{"formula": "orthorhombic SrMgGa3", "sg": "No. 63", "xc": "r2SCAN", "unscreened plasma energy of free electrons [eV]": 4.13, "least unscreened plasma energy over polarisations [eV]": 2.94, "lowest plasmon [eV]": 12.24, "sunlight absorbed by an opaque piece [%]": 47, "daylight through a 10 nm film [%]": 28, "width of hyperbolic range [eV]": 0.00}
{"formula": "tetragonal Y3NbRu4", "sg": "No. 123", "xc": "r2SCAN", "mean Bader basin volume (Y) [Å³]": 14.1, "mean Bader basin volume (Nb) [Å³]": 13.9, "mean Bader basin volume (Ru) [Å³]": 23.0}